{"compound": "CrZrCN", "space_group": "No. 160", "method": "hybrid DFT (HSE06)", "remark": "not the ground state", "theoretical E_gap [eV]": 0.00}
{"compound": "BeCdZn2Te4", "space_group": "No. 160", "method": "hybrid DFT (HSE06)", "theoretical E_gap [eV]": 2.03}
{"compound": "ordered PbHf0.5Ti0.5O3", "space_group": "No. 8", "method": "DFT (r2SCAN)", "bulk elastic modulus [GPa]": 120}
{"compound": "HgSiN2", "space_group": "No. 122", "method": "DFT (PBEsol)", "VRH shear modulus G [GPa]": 82.66, "modulus of elasticity (Hill average) [GPa]": 216.0, "C11 [GPa]": 276.3, "C12 [GPa]": 139.3, "C13 [GPa]": 150.3}
{"compound": "PbSn4SeTe4", "space_group": "I4mm", "method": "DFT (LDA)", "formation enthalpy [eV atom⁻¹]": -0.28}
{"compound": "Hf2IrAl3", "space_group": "No. 166", "method": "DFT (PBEsol)", "atomic volume [Å³ per atom]": 16.4}
{"compound": "BaBiBO4", "space_group": "No. 12", "method": "DFT (r2SCAN)", "static k value": 16.7}
{"compound": "Sr6Ag3AlSn2", "space_group": "No. 5", "system": "+2% axial strain along [001] at fixed cross-section", "method": "hybrid DFT (HSE06)", "theoretical E_gap [eV]": 0.00}